First-principles data

compound	system	theory	remark	log10 k_fwd (s⁻¹) at 200 °C	log10 k_fwd (s⁻¹) at 300 °C	log10 k_fwd (s⁻¹) at 400 °C	log10 of the reactive sticking probability at 300 °C
the reaction MoF5* → MoF4* + F* on Mo(110) precovered with 14.3 Zn per nm²	1.12 nm² cell	harmonic transition-state theory on rev-vdW-DF2	this method missed its lab check on clean surfaces' barriers; the barrier may be too high, as the path starts above the reactants' lowest state; may be too fast, as any rise to the separated fragments isn't counted	10.5	11.0	11.4	0.0